Computed values

rev-vdW-DF2 run on BrCa4IN2 (space group R-3m), (11-20) slab, thickness t = 5.6 Å finished: electron affinity χ = 2.87 eV
DFT-PBEsol run on LaN2OTa (space group Pmc21), (110) slab, thickness t = 9.9 Å finished: electron affinity χ = 3.89 eV